Computed values

SnPtS4, sheet by PBE0@PBE -> ionization potential (IP) 7.05 eV
HfSnS4 (Imma), (110) surface, 7.7 Å slab by r2SCAN -> surface energy γ 0.46 J m⁻²
Sb2STe2 (R3m) by LDA (remark: doubtful: it includes the strain energy of another functional's geometry) -> ΔEf -0.16 eV per atom
Ta4CP3 (Pm-3m) by PBE+rVV10L -> mean density of states in a window of roughly ±0.4 eV centred on EF 0.543 states/eV per atom
Cs3As2I9 (P-3m1) by HSE06@PBE -> theoretical electronic band gap 2.11 eV
GeBi2Te4 (R-3m), 2D slab, 1L by rev-vdW-DF2 -> average distance from each atom to its closest neighbor 3.038 Å, thickness d from the bottommost to the topmost atom 11.08 Å, length of lattice vector a 4.334 Å
Ga3Al3N5P (P3m1), Pb substituting for Al (site 2 of 3), 1 in 9 by r2SCAN -> length of lattice vector a 3.278 Å, unit-cell parameter c 16.41 Å, avg. dopant–NN distance (4 neighbors) 2.449 Å, ΔV/V (per-atom volumes) 3.949 %
α-Si3N4, substitutional O on the N site (O_N) (site 4 of 4), 1 out of 16 by r2SCAN -> energy of substitution 1.73 eV